Simulation summary

A C atom (bonded to H, O and C, and to O of the surface) of intact adsorbed butanal on OH-terminated anatase TiO2(001) (4.7 terminal OH nm⁻²) (θ = 0.78 nm⁻²) was studied in PBEsol ΔSCF on r2SCAN+rVV10 geometries (remark: the real surface's full reconstruction is left out; at best metastable, as a reacted form is lower; a bond of the surface opens), where its BE(C 1s) relative to E_vac of the surface prior to adsorption (single-line experimental calibration) equals 293.57 eV.
Within RPBE ΔSCF on r2SCAN+rVV10 geometries, a C atom (in C2H5S; bonded to 2 H, C and S) of reacted EtSH (split into C2H5S (on W) and H (on W)) on p(2×1)-O/W(110) (0.5 ML, threefold hollow) (θ = 0.88 nm⁻²) (remark: its lab check passed, but had no case like this; other products may be lower) is found to have a C 1s binding energy (referenced to the Fermi level, calibrated to one measured line) of 284.71 eV.
A C atom (bonded to H, 2 C and Co; one of 5 alike) of intact adsorbed CoCp(CO)2 on hydroxylated m-ZrO2(-111) slab with 4.5 bridge-bonded OH per nm² of surface (θ = 0.75 nm⁻²) was studied in PBEsol ΔSCF on r2SCAN+rVV10 geometries (remark: its lab check passed, but had no case like this), where its BE(C 1s) relative to E_vac of the surface prior to adsorption (single-line experimental calibration) equals 290.46 eV.
Within r2SCAN ΔSCF on r2SCAN+rVV10 geometries, a C atom (bonded to F and 2 C, and to N of the surface) of intact adsorbed hexafluorobutadiene on bare β-Si3N4 (0001) surface (θ = 0.67 nm⁻²) (remark: its lab check passed, but had no case like this; the surface is metastable, as it has a lower form; at best metastable, as a reacted form is lower) is found to have a BE(C 1s) relative to E_vac of the surface prior to adsorption (single-line experimental calibration) of 294.85 eV.